Computed values

Compound, System, Functional, Remark, E_v of the slab's upper half relative to E_vac [eV], Conduction band minimum of the slab's upper half relative to vacuum [eV]
initially bare m-HfO₂(1̄11) after adsorption of 6.9 HBr/nm², lateral cell area of 1.31 nm², r2SCAN+rVV10, "a rebuilt layer, which a real surface needn't reach", -7.28, -3.72